DFT results

EAM (force field) gives Ag2CuAl in P4/mmm a c44 of 56.27 GPa, a Poisson's ratio (Voigt–Reuss–Hill average) of 0.351, a longitudinal sound velocity vl (polycrystalline) of 4.687 km s⁻¹, a polycrystalline shear wave velocity of 2.244 km s⁻¹ and an elastic Debye temperature θD of 299.5 K.

WC predicts that F6 Hf1 In1 Na1 in P312, trigonal has an electron band mass of 0.74 m_e.

DFT (r2SCAN) gives La1 O6 Ti2 Y1 in P4/mmm, tetragonal an average volume per atom of 11.9 Å3/atom.

HSE06+D3 gives C14H12N2S4 in P-1, triclinic (at 2 GPa) a calculated band-gap energy of 1.69 eV.

DFT-LDA gives Ti3W2Rh in I4/mmm (I4/mmm order with 67% unlike pairs) (remark: doubtful: it includes the strain energy of another functional's geometry) an energy relative to the P4/mmm ordering of 12.62 meV atom⁻¹.

DFT (r2SCAN) predicts that Bi1 Cs4 O5 P1 in Cm, monoclinic has a formation energy from the elements of -1.77 eV/atom.

r2SCAN+rVV10 gives Mn1 O6 Sc2 Ti1 in R3, rhombohedral a maximum atom-resolved spin moment of 4.441 μ_B.

DFT (r2SCAN) gives C3 Ti1 V3 in R3m, rhombohedral an a-axis length of 2.970 angstrom, a unit-cell parameter c of 28.12 angstrom, a theoretical density of 5.488 g/cm3, an average distance from each atom to its closest neighbor of 2.039 angstrom, a shortest V–X distance (X in the first shell) of 1.974 angstrom and a maximum first-shell bond length around vanadium of 2.133 angstrom.

DFT (r2SCAN) predicts that Au5 Hf1 Zn4 in P4/mmm, tetragonal (biaxial ε∥ = +2%, (001) plane) has a lattice strain perpendicular to the (001) planes of -3.006 %.

optB88-vdW predicts that Zr2IrRu3 in R-3m (+1.5% biaxial strain in the (0001) plane, other dimensions held) (remark: doubtful: the average over energy may be far from the value at the Fermi level itself, and can even change the other way) has a mean density of states in a window of roughly ±0.2 eV centred on EF of 1.190 states/eV per atom.

r2SCAN+D3(BJ) predicts that Hf6ZrTiO2 in P4/mmm has a formation energy from the elements of -1.12 eV/atom.

DFT (PBEsol) gives CuTiF6 in P-31c a spin polarization near the Fermi level of -99.47 % and a maximum atom-resolved spin moment of 0.770 μ_B.